Computed values

## PbIn2CaBr6 in No. 146, point defect Va_Br^{0} (site 1 of 2), supercell of 30 atoms
r²SCAN results
average displacement of first-nearest-neighbor atoms away from the defect site: -0.142 Å
largest atomic shift in the host crystal: 0.557 Å

## Al4CoTi in No. 38, point defect Al_Co^{0}, supercell of 36 atoms
r²SCAN results
average displacement of first-nearest-neighbor atoms away from the defect site: 0.052 Å
largest atomic shift in the host crystal: 0.152 Å

## MoNbN2 in No. 187, point defect Va_Nb^{0}, supercell of 36 atoms
r²SCAN results
average displacement of first-nearest-neighbor atoms away from the defect site: 0.086 Å
largest atomic shift in the host crystal: 0.103 Å

## Al3NP2 in No. 186, point defect Al_P^{0} (site 1 of 2), supercell of 48 atoms
r²SCAN results
average displacement of first-nearest-neighbor atoms away from the defect site: 0.158 Å
largest atomic shift in the host crystal: 0.276 Å

## Si8Ge3Sn5 in No. 1, point defect Va_Ge^{0} (next to 1 Si and 3 Sn), supercell of 32 atoms
r²SCAN results
average displacement of first-nearest-neighbor atoms away from the defect site: -0.346 Å
largest atomic shift in the host crystal: 0.439 Å

## Mg2YPd5 in I4/mmm, neutral Pd vacancy (next to 4 Mg, 6 Pd and 2 Y), 32-atom cell
r²SCAN results
average displacement of first-nearest-neighbor atoms away from the defect site: -0.013 Å
largest atomic shift in the host crystal: 0.117 Å

## TiScP in No. 129, point defect Ti_P^{0}, supercell of 48 atoms
r²SCAN results
average displacement of first-nearest-neighbor atoms away from the defect site: 0.037 Å
largest atomic shift in the host crystal: 0.077 Å

## WNbS3Te in No. 6, point defect Nb_W^{0}, supercell of 36 atoms
r2SCAN+D3(BJ) results
average displacement of first-nearest-neighbor atoms away from the defect site: 0.046 Å
largest atomic shift in the host crystal: 0.072 Å

## Al3Cu2PtZr3 in No. 157, point defect Va_Cu^{0}, supercell of 27 atoms
r²SCAN results
average displacement of first-nearest-neighbor atoms away from the defect site: 0.001 Å
largest atomic shift in the host crystal: 0.056 Å

## CaPt3Cu2 in P6/mmm, neutral Cu vacancy, 36-atom cell
r²SCAN results
average displacement of first-nearest-neighbor atoms away from the defect site: -0.033 Å
largest atomic shift in the host crystal: 0.146 Å

## BaLiP in No. 187, point defect Va_Li^{0}, supercell of 54 atoms
r²SCAN results
average displacement of first-nearest-neighbor atoms away from the defect site: 0.166 Å
largest atomic shift in the host crystal: 0.166 Å

## NaH3O2 in No. 61, point defect Va_H^{0} (site 3 of 3), supercell of 48 atoms
rVV10 results
average displacement of first-nearest-neighbor atoms away from the defect site: -0.319 Å
largest atomic shift in the host crystal: 0.496 Å

## Cu2Pd5Sb in No. 69, point defect Va_Pd^{0} (site 1 of 3), supercell of 32 atoms
r²SCAN results
average displacement of first-nearest-neighbor atoms away from the defect site: -0.073 Å
largest atomic shift in the host crystal: 0.634 Å

## Mg3Ga13 in Amm2, neutral Mg vacancy (next to 10 Ga and 2 Mg), 32-atom cell
r²SCAN results
average displacement of first-nearest-neighbor atoms away from the defect site: -0.139 Å
largest atomic shift in the host crystal: 0.657 Å

## Zn2MgSrGe2 in No. 164, point defect Va_Ge^{0}, supercell of 24 atoms
PBEsol results
average displacement of first-nearest-neighbor atoms away from the defect site: -0.149 Å
largest atomic shift in the host crystal: 0.775 Å

## MnRu2As in P4/mmm, neutral Mn vacancy, 32-atom cell
r²SCAN results
average displacement of first-nearest-neighbor atoms away from the defect site: 0.011 Å
largest atomic shift in the host crystal: 0.079 Å

## HfGe5N8 in R-3m, neutral N vacancy (next to 3 Ge and 1 Hf), 28-atom cell
r²SCAN results
average displacement of first-nearest-neighbor atoms away from the defect site: -0.029 Å
largest atomic shift in the host crystal: 0.234 Å

## Co4ZrHf3 in No. 166, point defect Va_Hf^{0} (site 1 of 2), supercell of 32 atoms
r²SCAN results
average displacement of first-nearest-neighbor atoms away from the defect site: 0.116 Å
largest atomic shift in the host crystal: 0.153 Å

## Ti2WNbO8 in No. 35, point defect Va_O^{0} (site 1 of 4), supercell of 24 atoms
r²SCAN results
average displacement of first-nearest-neighbor atoms away from the defect site: -0.007 Å
largest atomic shift in the host crystal: 0.268 Å

## Ga9Zr2Y in No. 123, point defect Va_Zr^{0}, supercell of 24 atoms
r²SCAN results
average displacement of first-nearest-neighbor atoms away from the defect site: -0.098 Å
largest atomic shift in the host crystal: 0.163 Å

## IrMn3 in No. 221, point defect Mn_Ir^{0}, supercell of 32 atoms
r²SCAN results
average displacement of first-nearest-neighbor atoms away from the defect site: 0.011 Å
largest atomic shift in the host crystal: 0.011 Å

## Bi2GaHf6 in No. 189, point defect Hf_Bi^{0}, supercell of 27 atoms
r²SCAN results
average displacement of first-nearest-neighbor atoms away from the defect site: -0.058 Å
largest atomic shift in the host crystal: 0.202 Å

## Sc5SbTe4 in I4/m, neutral Sc vacancy (next to 2 Sb and 4 Te), 30-atom cell
r²SCAN results
average displacement of first-nearest-neighbor atoms away from the defect site: -0.023 Å
largest atomic shift in the host crystal: 0.045 Å

## TiZr2Hf2S10 in No. 8, point defect Ti_Zr^{0} (site 2 of 2), supercell of 30 atoms
r2SCAN+D3(BJ) results
average displacement of first-nearest-neighbor atoms away from the defect site: -0.101 Å
largest atomic shift in the host crystal: 0.112 Å